First-principles data

Formula	Symmetry	System	Functional	Remark	Reduction of the lattice thermal conductivity at 300 K [%]	Added thermal resistivity at 300 K [m K/kW]
rhombohedral ZnInGaO₄ (indium gallium zinc oxide)	R3m, No. 160	Er_Zn, modeled as ordered, 1 x 10^20 defects per cm^3 of charge +1, ignoring phonon scattering by free carriers, mean over all directions	HSE06 (partly with r2SCAN force constants) + T-matrix and Boltzmann transport	the same calculation in r2SCAN missed its lab check on dopants that give free carriers; the defect's scattering is probably a little low; the real, disordered material conducts heat much less well; probably a little high, from the phonon mesh	26	14